DFT (PBEsol) gives a neutral missing Zn atom in PtAu2Zn (space group P4/mmm) (32 atoms per supercell) a DOS within ~0.4 eV of EF of 0.248 states/eV per atom.
HSE06 hybrid DFT predicts that the beta-RbCO2 (010) surface (22.6 Å thick film) has a computed E_gap of 0.00 eV.
r2SCAN meta-GGA predicts that the neutral H interstitial in ZrCuGaGe (space group P4/nmm) (32 atoms per supercell) has a DOS within ~0.4 eV of EF of 0.425 states/eV per atom.
HISS gives the RbLi2BiCl6 (11-20) surface (space group R-3) (9.9 Å thick film) a computed lowest direct band-gap energy E_dir of 4.923 eV.
HSE06 hybrid DFT predicts that Ga substituting for Sn (site 2 of 2) in SnSi2Ge3 (space group Pmm2) (1 in 8) has a computed widest DOS gap near the Fermi level EF of 0.329 eV and a computed HOMO-LUMO energy gap ΔEHL of 0.000 eV.
DFT (PBEsol) predicts that the MgZrPd2 (110) surface (space group Fm-3m) (11.4 Å thick film) has a workfunction of 3.95 eV.
r2SCAN meta-GGA gives Sn4SiCGe4 (space group P1) a volumetric mass density of 5.591 g cm⁻³, an average distance from each atom to its closest neighbor of 2.307 Å, a length of lattice vector a of 5.786 Å, a b-axis lattice constant of 6.989 Å, a lattice parameter c of 7.067 Å and a mean nearest-neighbour distance of Si of 1.900 Å.
r2SCAN meta-GGA gives Hf2VS4Se2 (space group P-3m1) a DOS within ~0.4 eV of EF of 0.227 states/eV per atom, a spin polarisation in the vicinity of the Fermi level of 78.83 % and a maximum local spin moment of 1.375 Bohr magnetons.
WC gives an Au atom occupying an Y lattice site in Y2C3N6 (space group P-1) (1 out of 6) (remark: doubtful: it includes the strain energy of another functional's geometry) a substitutional energy of 9.58 eV.
r2SCAN meta-GGA gives a Fe atom occupying a Co lattice site in ScCoAl5 (space group P4/mmm) (1 out of 4) a substitutional energy of 0.85 eV.
BEEF-vdW predicts that nickel selenide (space group P-3m1) has a formation enthalpy of -0.24 eV/atom. When NiSe (phase not stated) is measured, the formation enthalpy is -14.1 kcal/mol, or -0.306 eV/atom (298 K).
MACE-MPA-0 (machine-learned potential) gives the LaCu3Ge2 (10-10) surface (space group P63/mmc) (3.5 Å thick film) an E_surf of 1.10 J/m^2.